NaO2 in Pnnm by r2SCAN => electrons per atom (filled shells, O 2p) 4.3, band centre from the valence band top (filled shells, O 2p) -4.44 eV
La2MnNi3P4 in P-4m2 by r2SCAN => electrons per atom (filled shells, La 5d) 2.3, electrons per atom (filled shells, La 4f) 0.2, band centre from the Fermi level (filled shells, La 4f) -2.28 eV, electrons per atom (filled shells, Mn 3d) 5.7, band centre from the Fermi level (filled shells, Mn 3d) -3.04 eV, electrons per atom (filled shells, Ni 3d) 8.9
ScMnRuSi2 in I-4m2 by r2SCAN => electrons per atom (filled shells, Sc 3d) 1.8, band centre from the Fermi level (filled shells, Sc 3d) -2.09 eV, electrons per atom (filled shells, Mn 3d) 5.7, band centre from the Fermi level (filled shells, Mn 3d) -2.73 eV, electrons per atom (filled shells, Ru 4d) 7.6, band centre from the Fermi level (filled shells, Ru 4d) -2.78 eV
ThAgSn in P6_3/mmc by r2SCAN => electrons per atom (filled shells, Th 6d) 3.0, band centre from the Fermi level (filled shells, Th 6d) -2.27 eV, electrons per atom (filled shells, Th 5f) 0.4, band centre from the Fermi level (filled shells, Th 5f) -1.71 eV, electrons per atom (filled shells, Ag 4d) 9.7, band centre from the Fermi level (filled shells, Ag 4d) -5.47 eV
NiCmO3 in Pnma by r2SCAN+U => electrons per atom (filled shells, O 2p) 4.9, band centre from the Fermi level (filled shells, O 2p) -3.11 eV
BaGdCuSe3 in Cmcm by r2SCAN+rVV10 => electrons per atom (filled shells, Ba 5p) 6.0, band centre from the valence band top (filled shells, Ba 5p) -13.02 eV, electrons per atom (filled shells, Gd 5d) 2.0, electrons per atom (filled shells, Gd 4f) 7.1, band centre from the valence band top (filled shells, Gd 4f) -4.88 eV, electrons per atom (filled shells, Cu 3d) 9.8
C8H6Cd2I4N4 in P21/c by r2SCAN+rVV10 => electrons per atom (filled shells, H 1s) 0.6, band centre from the valence band top (filled shells, H 1s) -6.59 eV, electrons per atom (filled shells, I 5p) 5.6, band centre from the valence band top (filled shells, I 5p) -1.06 eV
CeAl2AmO6 in Imm2 by r2SCAN+U => electrons per atom (filled shells, Am 6d) 1.1, band centre from the Fermi level (filled shells, Am 6d) -4.91 eV, electrons per atom (filled shells, Am 5f) 6.3, band centre from the Fermi level (filled shells, Am 5f) -1.01 eV, electrons per atom (filled shells, O 2p) 5.0, band centre from the Fermi level (filled shells, O 2p) -4.44 eV
C6H4CoN4O2 in P212121 by r2SCAN+rVV10 => electrons per atom (filled shells, Co 3d) 7.3, band centre from the valence band top (filled shells, Co 3d) -1.93 eV, electrons per atom (filled shells, C 2p) 2.5, band centre from the valence band top (filled shells, C 2p) -5.90 eV, electrons per atom (filled shells, O 2p) 4.7, band centre from the valence band top (filled shells, O 2p) -4.30 eV
CsCrUO6(OH)·H2O in P2_1/c by r2SCAN => electrons per atom (filled shells, Cs 5p) 6.0, band centre from the valence band top (filled shells, Cs 5p) -5.44 eV, electrons per atom (filled shells, Cr 3d) 3.9, band centre from the valence band top (filled shells, Cr 3d) -3.69 eV, electrons per atom (filled shells, U 6d) 1.6, band centre from the valence band top (filled shells, U 6d) -3.08 eV
Na2YSbSe4 in P2/m by r2SCAN+rVV10 => electrons per atom (filled shells, Y 4d) 1.8, electrons per atom (filled shells, Sb 5s) 2.0, band centre from the valence band top (filled shells, Sb 5s) -8.02 eV, electrons per atom (filled shells, Sb 5p) 2.3, electrons per atom (filled shells, Se 4p) 4.8, band centre from the valence band top (filled shells, Se 4p) -2.30 eV
Y2VNi9 in P4/mmm by r2SCAN => electrons per atom (filled shells, Y 4d) 2.6, band centre from the Fermi level (filled shells, Y 4d) -2.68 eV, electrons per atom (filled shells, V 3d) 3.9, band centre from the Fermi level (filled shells, V 3d) -2.71 eV, electrons per atom (filled shells, Ni 3d) 8.9, band centre from the Fermi level (filled shells, Ni 3d) -1.79 eV
Hf3Ti4Bi2 in C2/m by r2SCAN => electrons per atom (filled shells, Bi 6p) 3.6, band centre from the Fermi level (filled shells, Bi 6p) -3.88 eV
Y4RuCu2In in R-3m by r2SCAN => electrons per atom (filled shells, Y 4d) 2.1, band centre from the Fermi level (filled shells, Y 4d) -1.98 eV, electrons per atom (filled shells, Ru 4d) 7.6, band centre from the Fermi level (filled shells, Ru 4d) -1.77 eV, electrons per atom (filled shells, Cu 3d) 9.7, band centre from the Fermi level (filled shells, Cu 3d) -2.98 eV
Ca2NiAl3 in P6_3/mmc by r2SCAN => electrons per atom (filled shells, Ni 3d) 8.9, band centre from the Fermi level (filled shells, Ni 3d) -1.79 eV, electrons per atom (filled shells, Al 3p) 2.7, band centre from the Fermi level (filled shells, Al 3p) -2.58 eV
Mg2HfPd3 in Cmmm by r2SCAN => electrons per atom (filled shells, Hf 5d) 3.0, band centre from the Fermi level (filled shells, Hf 5d) -3.11 eV, electrons per atom (filled shells, Pd 4d) 9.4, band centre from the Fermi level (filled shells, Pd 4d) -3.66 eV
Ba3PaZr2O9 in P-3m1 by r2SCAN => electrons per atom (filled shells, Ba 5p) 5.9, band centre from the Fermi level (filled shells, Ba 5p) -15.09 eV, electrons per atom (filled shells, Pa 6d) 1.5, band centre from the Fermi level (filled shells, Pa 6d) -6.53 eV, electrons per atom (filled shells, Pa 5f) 1.8, band centre from the Fermi level (filled shells, Pa 5f) -2.88 eV
NbNi6Sb in Pmm2 by r2SCAN => electrons per atom (filled shells, Nb 4d) 4.4, band centre from the Fermi level (filled shells, Nb 4d) -3.18 eV, electrons per atom (filled shells, Ni 3d) 8.9, band centre from the Fermi level (filled shells, Ni 3d) -2.10 eV, electrons per atom (filled shells, Sb 5s) 1.5, band centre from the Fermi level (filled shells, Sb 5s) -11.31 eV
Y3Ag3Bi4 in I-43d by r2SCAN+rVV10 => electrons per atom (filled shells, Y 4d) 2.0, band centre from the valence band top (filled shells, Y 4d) -2.18 eV, electrons per atom (filled shells, Ag 4d) 9.7, band centre from the valence band top (filled shells, Ag 4d) -5.47 eV, electrons per atom (filled shells, Bi 6s) 1.7, band centre from the valence band top (filled shells, Bi 6s) -10.93 eV
YZrGa4 in Immm by r2SCAN => electrons per atom (filled shells, Ga 4p) 2.3, band centre from the Fermi level (filled shells, Ga 4p) -3.28 eV
U3MnSb5 in P6_3/mcm by r2SCAN => electrons per atom (filled shells, U 6d) 2.6, electrons per atom (filled shells, U 5f) 3.1, band centre from the Fermi level (filled shells, U 5f) -0.73 eV, electrons per atom (filled shells, Mn 3d) 5.5, band centre from the Fermi level (filled shells, Mn 3d) -3.54 eV, electrons per atom (filled shells, Sb 5s) 1.5
Mn3(AsO4)2 in P2_1/c by r2SCAN+U => electrons per atom (filled shells, O 2p) 5.1, band centre from the valence band top (filled shells, O 2p) -4.01 eV
Ag4SnBr6 in Cm by r2SCAN+rVV10 => electrons per atom (filled shells, Ag 4d) 9.9, band centre from the valence band top (filled shells, Ag 4d) -3.17 eV, electrons per atom (filled shells, Sn 5s) 1.9, band centre from the valence band top (filled shells, Sn 5s) -6.04 eV, electrons per atom (filled shells, Sn 5p) 1.5, electrons per atom (filled shells, Br 4p) 5.5
Ta2Mn4Al3C3 in C2/c by r2SCAN => electrons per atom (filled shells, Ta 5d) 3.9, band centre from the Fermi level (filled shells, Ta 5d) -3.41 eV, electrons per atom (filled shells, Mn 3d) 5.7, band centre from the Fermi level (filled shells, Mn 3d) -2.72 eV, electrons per atom (filled shells, Al 3p) 2.4, band centre from the Fermi level (filled shells, Al 3p) -4.05 eV